DFT results

rev-vdW-DF2 gives the reaction SiCl2SiCl3* → SiCl3* + SiCl2* on Si-terminated tetragonal MoSi2(112) precovered with 3.2 CH per nm² (slab cell with a surface area of 1.24 nm²) (remark: this method missed its lab check on clean surfaces' barriers; the barrier may be too high, as the path starts above the reactants' lowest state; the surface itself rearranges; the clean surface's value is doubtful) a ΔE$_{TS}$ relative to the clean surface (gas-phase reference for both) of 0.05 eV.

PBEsol predicts that anatase TiO2 with 6 Ge for Ti in 8 formula units (one quasi-random cell, stress-free, space group C2/m, the ideal anatase cell's axes a ≤ b) (remark: the same calculation in r2SCAN+rVV10 missed its lab check) has a soft-mode frequency along the a axis of 297 cm⁻¹, a soft-mode frequency along the b axis of 296 cm⁻¹, a soft phonon frequency for polarization along c of 465 cm⁻¹, a soft-mode fraction of the ionic dielectric constant along a of 0.61, a soft-mode fraction of the ionic dielectric constant along b of 0.59 and a soft-mode fraction of the ionic dielectric constant along c of 0.86.